Simulation summary

freestanding 6-cation-layer (100) slab cleaved from bulk C2/m β-Ga₂O₃, 2×1 surface cell of 35 Å² with 1 Al on Ga sites in the second cation layer from the surface, unterminated, Miller indices referred to a 12.2 × 3.0 × 5.8 Å cell by r2SCAN on r2SCAN+rVV10 geometries (remark: the same calculation in r2SCAN+rVV10 missed its lab check) => energy of segregation from the centre of the film (negative if exothermic) 0.000 eV per Al
free-standing (001) slab of antipolar orthorhombic (Pbca) ZrO₂ with 6 cation layers, clean film indexed on a 10.1 × 5.3 × 5.1 Å cell, 1 Al_Zr with 1 interstitial H per 53 Å² surface supercell, dopants in the outer cation layer by LDA on r2SCAN+rVV10 geometries (remark: the same calculation in r2SCAN+rVV10 missed its lab check; includes a lasting rearrangement of the host with the dopants in the middle; includes a rearrangement of a face with the dopants in the middle) => energy of segregation from the centre of the film (negative if exothermic) -1.744 eV per Al
unsupported (110) slab of rutile TiO₂ (space group P42/mnm) containing 6 cation layers, (2×1) surface supercell, unpassivated, 1 Al_Ti + 1 F_O per 38 Å², dopants in the top cation layer by r2SCAN+rVV10 (remark: this method missed its lab check) => energy of segregation from the centre of the film (negative if exothermic) -0.151 eV per Al